formula, space group, case, method, remark, result
(100)-oriented H1 In1 O2 surface, Pmn21, 6.5 Å thick film, DFT (LDA), -, distance between the film's outermost nuclei 5.222 Å
(010)-oriented diaspore-type ScHO2 surface, -, 4.9 Å thick film, DFT-PBE, -, distance between the film's outermost nuclei 3.483 Å; shortest distance between two atoms 0.990 Å
Zn5S2Se2Te, Imm2, "(010) surface, 6.0 Å film", DFT-PBEsol, "doubtful: the cells may differ in a second way, such as a distortion that only some of them made, so their differences needn't come from the stated change", distance between the film's outermost nuclei 4.645 Å
(101)-oriented Ba1 H4 Sr1 surface, P4/mmm, 14.1 Å thick film, DFT-PBE, -, distance between the film's outermost nuclei 12.21 Å; shortest distance between two atoms 2.522 Å
(100)-oriented F4 Ga1 K1 surface, I-4m2, 3.7 Å thick film, DFT-PBEsol, -, distance between the film's outermost nuclei 2.364 Å
(100)-oriented H2 K1 N1 surface, P42/ncm, 5.0 Å thick film, DFT-r2SCAN, -, distance between the film's outermost nuclei 4.915 Å; shortest distance between two atoms 1.026 Å
(010)-oriented γ-AlH3 surface, -, 3.7 Å thick film, DFT-PBEsol, -, distance between the film's outermost nuclei 2.406 Å; shortest distance between two atoms 1.596 Å
(001)-oriented bcc K surface, -, 10.4 Å thick film, DFT-r2SCAN, -, distance between the film's outermost nuclei 8.142 Å
Zr2VCoH6, Amm2, "(010) surface, 7.2 Å film", DFT-PBE, -, distance between the film's outermost nuclei 5.780 Å; shortest distance between two atoms 1.591 Å